Calculated properties

(010)-oriented VMo4 surface (space group #12), 4.4 Å slab by HSEsol+SOC => work function 4.6 eV